Computed values

crystal; symmetry; case; method; remark; defect formation energy [eV]
tetragonal Co2NiTe4; I41/amd; neutral v_Ni defect, 28-atom cell, from the pure elements; DFT-LDA; doubtful: it includes the strain energy of another functional's geometry; 0.31
trigonal Al3CrGe2Hf3; P31m; neutral v_Hf defect, 27-atom cell, from the pure elements; vdW-DF-cx; doubtful: it includes the strain energy of another functional's geometry; 2.49
orthorhombic AsGaInSb; Pmn21; neutral Sb_As defect, 32-atom cell, from the pure elements; PET-OMAD-S (machine-learned potential); -; 0.28
Cd6HgS5Se2; R3m; neutral S vacancy (site 3 of 5), 42-atom cell, from the pure elements; PET-MAD-S 1.6+D3(BJ) (machine-learned potential); -; 3.17
tetragonal Cd6MgSe8Zn; I-4m2; neutral O_i defect, 32-atom cell, from the pure elements; r2SCAN+D3(BJ)-ATM; -; -0.23
tetragonal BiSb5Sr8; I-4; neutral Bi_Sb defect (site 1 of 2), 28-atom cell, from the pure elements; hybrid DFT (HSE06); doubtful: it includes the strain energy of another functional's geometry; 0.28
cubic AuGaZr6; Pm-3; neutral He_i defect, 32-atom cell, from the pure elements; DFT (PBEsol); -; 2.41
triclinic BaN3W; P1; neutral v_Ba defect (site 1 of 2), 30-atom cell, from the pure elements; DFT (PBEsol); doubtful: the cell isn't fully relaxed; 5.52
trigonal Hf5Si4; P-31m; neutral O_i defect, 54-atom cell, Si-rich; WC; doubtful: it includes the strain energy of another functional's geometry; -2.68
rhombohedral BaGa4Pd2Pt; R-3m; neutral Pd_Ga defect (4-fold site), 32-atom cell, from the pure elements; r2SCAN+SOC; doubtful: it includes the strain energy of another functional's geometry; 0.46
hexagonal CaIn4Mg6; P-6m2; neutral v_In defect (6-fold site), 33-atom cell, from the pure elements; DFT-LDA; doubtful: it includes the strain energy of another functional's geometry; 0.91
triclinic Mo3TaW5; P-1; neutral v_Mo defect (site 3 of 4), 36-atom cell, from the pure elements; DFT (r2SCAN); -; 3.94